Simulation summary

Cu2Tl3F7 [#139]
functional: r2SCAN+U
mean Bader basin volume (Tl): 27.0 Å³
mean Bader basin volume (Cu): 8.6 Å³
mean Bader basin volume (F): 12.9 Å³

La5GaTe4 [I4/m]
functional: r2SCAN+rVV10
mean Bader basin volume (La): 25.0 Å³
mean Bader basin volume (Ga): 38.9 Å³
mean Bader basin volume (Te): 42.5 Å³

VAgRb2S4 [#70]
functional: r2SCAN+rVV10
mean Bader basin volume (Rb): 27.8 Å³
mean Bader basin volume (Ag): 21.7 Å³
mean Bader basin volume (V): 9.5 Å³
mean Bader basin volume (S): 33.2 Å³

Na2TiVO5 [Cmc21]
functional: r2SCAN+U
mean Bader basin volume (Na): 8.2 Å³
mean Bader basin volume (Ti): 7.2 Å³
mean Bader basin volume (V): 7.6 Å³
mean Bader basin volume (O): 14.9 Å³

Bi3AmS6 [P21/m]
functional: r2SCAN+rVV10
mean Bader basin volume (Bi): 22.5 Å³
mean Bader basin volume (Am): 19.9 Å³
mean Bader basin volume (S): 27.6 Å³

Ba3NiSn2O9 [P-3m1]
functional: r2SCAN+U
mean Bader basin volume (Ba): 21.0 Å³
mean Bader basin volume (Ni): 7.6 Å³
mean Bader basin volume (Sn): 9.5 Å³
mean Bader basin volume (O): 12.5 Å³

Bi2Sn4P [#166]
functional: r2SCAN+rVV10
mean Bader basin volume (Sn): 26.3 Å³
mean Bader basin volume (Bi): 33.4 Å³
mean Bader basin volume (P): 25.6 Å³

La3ScNi8 [R3m]
functional: r²SCAN
mean Bader basin volume (La): 19.3 Å³
mean Bader basin volume (Sc): 11.2 Å³
mean Bader basin volume (Ni): 14.7 Å³

Zr5Ge2As [#140]
functional: r²SCAN
mean Bader basin volume (Zr): 17.2 Å³
mean Bader basin volume (Ge): 22.4 Å³
mean Bader basin volume (As): 26.1 Å³

Ba4GeSb [#62]
functional: r²SCAN
mean Bader basin volume (Ba): 34.6 Å³
mean Bader basin volume (Ge): 51.4 Å³
mean Bader basin volume (Sb): 58.0 Å³

GaCuIrMn [#216]
functional: r²SCAN
mean Bader basin volume (Mn): 10.3 Å³
mean Bader basin volume (Ir): 20.4 Å³
mean Bader basin volume (Cu): 11.8 Å³
mean Bader basin volume (Ga): 11.7 Å³

BaAl2Se4 [I4/m]
functional: r2SCAN+rVV10
mean Bader basin volume (Ba): 30.3 Å³
mean Bader basin volume (Al): 5.8 Å³
mean Bader basin volume (Se): 38.1 Å³

KCeCoF6 [P-31c]
functional: r2SCAN+U
mean Bader basin volume (K): 20.4 Å³
mean Bader basin volume (Ce): 19.3 Å³
mean Bader basin volume (Co): 9.3 Å³
mean Bader basin volume (F): 17.8 Å³

Zn3FeTi4 [#123]
functional: r²SCAN
mean Bader basin volume (Ti): 11.5 Å³
mean Bader basin volume (Fe): 17.2 Å³
mean Bader basin volume (Zn): 18.7 Å³

SnBi2S4 [#62]
functional: r2SCAN+rVV10
mean Bader basin volume (Bi): 22.3 Å³
mean Bader basin volume (Sn): 22.7 Å³
mean Bader basin volume (S): 26.5 Å³

SnSr4SbO [#63]
functional: r2SCAN+rVV10
mean Bader basin volume (Sr): 20.8 Å³
mean Bader basin volume (Sn): 57.7 Å³
mean Bader basin volume (Sb): 56.5 Å³
mean Bader basin volume (O): 17.3 Å³

RhCoAcO6 [#149]
functional: r2SCAN+U
mean Bader basin volume (Co): 6.9 Å³
mean Bader basin volume (Rh): 9.9 Å³
mean Bader basin volume (Ac): 22.2 Å³
mean Bader basin volume (O): 13.2 Å³

La4Ni3O10 [Cmce]
functional: r2SCAN+U
mean Bader basin volume (La): 17.6 Å³
mean Bader basin volume (Ni): 7.4 Å³
mean Bader basin volume (O): 11.6 Å³

ZnRh5Fe2B2 [#127]
functional: r²SCAN
mean Bader basin volume (Fe): 10.9 Å³
mean Bader basin volume (Rh): 15.3 Å³
mean Bader basin volume (Zn): 10.5 Å³
mean Bader basin volume (B): 6.4 Å³

Al2VO7H3 [#12]
functional: r²SCAN
mean Bader basin volume (Al): 3.3 Å³
mean Bader basin volume (V): 7.7 Å³
mean Bader basin volume (O): 16.7 Å³
mean Bader basin volume (H): 2.0 Å³

NbLi2F6 [#162]
functional: r²SCAN
mean Bader basin volume (Li): 2.9 Å³
mean Bader basin volume (Nb): 10.2 Å³
mean Bader basin volume (F): 13.5 Å³

Ag2PbPdBr8 [P2/m]
functional: r2SCAN+rVV10
mean Bader basin volume (Ag): 18.9 Å³
mean Bader basin volume (Pb): 25.0 Å³
mean Bader basin volume (Pd): 15.2 Å³
mean Bader basin volume (Br): 32.8 Å³

FeNb6As2 [#189]
functional: r²SCAN
mean Bader basin volume (Nb): 15.7 Å³
mean Bader basin volume (Fe): 15.2 Å³
mean Bader basin volume (As): 19.9 Å³

GaHf4C3 [#194]
functional: r²SCAN
mean Bader basin volume (Hf): 12.3 Å³
mean Bader basin volume (Ga): 23.9 Å³
mean Bader basin volume (C): 14.0 Å³

Cs4As3 [Cmcm]
functional: r2SCAN+rVV10
mean Bader basin volume (Cs): 39.8 Å³
mean Bader basin volume (As): 40.1 Å³

Ac2LaRb3O6 [#12]
functional: r²SCAN
mean Bader basin volume (Rb): 26.2 Å³
mean Bader basin volume (La): 19.7 Å³
mean Bader basin volume (Ac): 22.8 Å³
mean Bader basin volume (O): 17.7 Å³

CdBa2Se3 [#62]
functional: r2SCAN+rVV10
mean Bader basin volume (Ba): 27.8 Å³
mean Bader basin volume (Cd): 20.4 Å³
mean Bader basin volume (Se): 36.7 Å³

Sb2S3 [#14]
functional: r2SCAN+rVV10
mean Bader basin volume (Sb): 23.0 Å³
mean Bader basin volume (S): 28.1 Å³

SrCrNiAs2 [I-4m2]
functional: r²SCAN
mean Bader basin volume (Sr): 19.2 Å³
mean Bader basin volume (Cr): 12.1 Å³
mean Bader basin volume (Ni): 14.2 Å³
mean Bader basin volume (As): 26.3 Å³

InPt7Ho12 [#140]
functional: r²SCAN
mean Bader basin volume (Ho): 17.5 Å³
mean Bader basin volume (Pt): 31.8 Å³
mean Bader basin volume (In): 39.9 Å³

CaFeS2O8 [#12]
functional: r2SCAN+U
mean Bader basin volume (Ca): 12.3 Å³
mean Bader basin volume (Fe): 9.8 Å³
mean Bader basin volume (S): 3.3 Å³
mean Bader basin volume (O): 15.0 Å³

Ga7InSr2 [#115]
functional: r²SCAN
mean Bader basin volume (Sr): 19.8 Å³
mean Bader basin volume (In): 24.8 Å³
mean Bader basin volume (Ga): 22.1 Å³